Calculated properties

* W on the Al site at the Σ3 (112)[1-10] symmetric tilt grain boundary of CsCl-type RuAl, solute coverage 4.59 atoms/nm²: r2SCAN meta-GGA minimum W-Ru distance 2.57 Å, minimum W-Al distance 3.01 Å, tungsten solute charge by Bader partitioning 0.82 e, extra boundary-normal displacement of the grains compared with the clean boundary (positive = expansion) 0.10 Å
* hcp Ru (11-24)[1-100] symmetrical tilt grain boundary containing W, occupying Ru lattice sites, 1.55 solutes per nm²: r2SCAN meta-GGA minimum W-Ru distance 2.61 Å, tungsten solute charge by Bader partitioning 0.90 e, extra boundary-normal displacement of the grains compared with the clean boundary (positive = expansion) 0.01 Å